We ran HSE06@PBE on orthorhombic BaI2 and found that its calculated electronic band gap is 4.2 eV.

We ran GGA-PBE on Heusler FeCo2Ge (Fm-3m) (remark: doubtful) and found that its N(E) within ~0.2 eV of E_F is 0.738 states/eV per atom and its spin polarization near E_F is -47.96 %.

When Ga1 In3 Se2 Te2 (Cm, no. 8) is calculated with PBE0 (remark: doubtful: the step to a band edge, which was taken from another method's bands, may not hold here), the calculated electronic band gap is 1.4 eV.

We ran r²SCAN on lithium scandium oxide (LiScO2) (P6_3/mmc, no. 194) and found that its wavenumber of the lowest-lying optical phonon at the Brillouin zone centre (negative if imaginary) is -130.9 cm⁻¹.